Calculated properties

formula; case; method; remark; single-atom adsorption strength relative to the gas-phase atom (higher = more strongly bound) [eV]
single Zn adatom on α-cristobalite SiO2(101) with 2.4 OSiMe3 and 2.4 OH per nm²; non-reacted adsorption configuration; DFT (PBEsol); "the same calculation in r2SCAN+rVV10 missed its lab check; an atom lies within the surface"; 0.07
single Sn adatom on TiN(111) with 1 ML of O occupying the sites of the next N layer; non-reacted adsorption configuration; DFT (PBEsol); "the same calculation in r2SCAN+rVV10 missed its lab check; the program warned about an electronic state; an idealized termination"; 3.19